Cd4Al2PNO4 (Cm) by r2SCAN meta-GGA -> m_e* 0.18 m_0
Rb2TlInBr4 (P2/m) by r2SCAN meta-GGA -> m_e* 0.45 m_0
LiAl2S3I (Cm) by mTASK -> m_e* 0.51 m_0
YAuOSe (Cmme) by LDA (VWN) -> m_e* 0.79 m_0
MgCd7SSe7 (P3m1) by DFT (PBEsol) -> m_e* 0.08 m_0
BiSb3O2Se4 (Cm) by DFT (PBEsol) -> m_e* 0.29 m_0
Li2LaScTe4 (P2/m) by r2SCAN meta-GGA (remark: doubtful) -> m_e* 0.52 m_0
VIn3O4Cl4 (Fmm2) by r2SCAN+D3(BJ) (remark: doubtful) -> m_e* 5.60 m_0
Au2HgGeS2Te2 (C2) by HSE06 hybrid DFT -> m_e* 0.31 m_0
LiSr2CuAs2 (P-6m2) by DFT (PBEsol) (remark: doubtful) -> m_e* 0.07 m_0
CsH2I (Pmmn) by r2SCAN meta-GGA -> m_e* 1.19 m_0
NbRhPb (F-43m) by TASK -> m_e* 0.24 m_0
ScGaAl2N4 (P-42m) by DFT (PBEsol) -> m_e* 0.31 m_0
Bi4S4Br2ICl (Fmm2) by rVV10 (remark: doubtful: it relaxed to a cell whose proportions differ from the given one's by over 8%) -> m_e* 0.19 m_0
Cs2CaI2Cl2 (I4/mmm) by DFT (PBEsol) (remark: doubtful) -> m_e* 0.59 m_0
CsRbAgSb (P2_1/m) by DFT (PBEsol) (remark: doubtful) -> m_e* 0.42 m_0
CaAgPO4 (I-4) by r2SCAN meta-GGA -> m_e* 0.57 m_0
C2I4S2 (P2_1/c) by r2SCAN+D3(BJ) -> m_e* 0.80 m_0
Ag2CdSiS2Se2 (Fmm2) by r2SCAN meta-GGA -> m_e* 0.16 m_0
LiTiNO (Pmmn) by DFT (PBEsol) (remark: doubtful) -> m_e* 0.82 m_0
Na4Hg4TeSe3 (Cm) by r2SCAN+rVV10 -> m_e* 0.44 m_0
Na3H2F (Immm) by AK13 -> m_e* 0.71 m_0
LiYLuF7 (Amm2) by r2SCAN meta-GGA -> m_e* 0.68 m_0
BaPdO3 (R-3) by mTASK -> m_e* 2.45 m_0
In5BiS2Se2Te5 (Cm) by r2SCAN+D3(BJ) (remark: doubtful) -> m_e* 0.39 m_0
Cs2HfCl4Br2 (I4/mmm) by r2SCAN meta-GGA (remark: doubtful) -> m_e* 1.83 m_0
CdHfN2 (R-3m) by SOGGA -> m_e* 0.39 m_0
RbAgCaH4 (I4mm) by r2SCAN meta-GGA -> m_e* 1.11 m_0
CsLuO2 (P63/mmc) by r2SCAN+D3(BJ)-ATM -> m_e* 0.45 m_0
SnGe5Se5Te (P3m1) by TPSS -> m_e* 0.30 m_0
Cu2GaBTeSe3 (P1) by DFT (PBEsol) -> m_e* 0.10 m_0
GaSc2Al2N5 (C2) by DFT (PBEsol) -> m_e* 1.15 m_0